Simulation summary

With transition-state theory on r²SCAN+rVV10 (no better than guessing on published processes), we obtain for the initial uptake of tricarbonyl(2,3-dimethylbutadiene)ruthenium after the inhibitor 3-hexyne (100 Pa; a full layer wherever it stays) on uncovered Ru(0001) vs. NH₂/NH-terminated amorphous Si₃N₄ (4.3 and 4.3 per nm² respectively) (precursor supplied at 10 Pa) (remark: this method missed its lab check on sticking probabilities; first steps on ideal surfaces, not a film's selectivity; one patch of a glass that a learned potential made; the slab has a lower form; this approach missed its lab check on selectivity; uptake on Ru(0001) is rough) a log10[uptake rate on Ru(0001) / uptake rate on Si₃N₄] at 150 °C of -7.3, a log10[uptake rate on Ru(0001) / uptake rate on Si₃N₄] at 250 °C of -6.4 and a log10[uptake rate on Ru(0001) / uptake rate on Si₃N₄] at 350 °C of -5.7.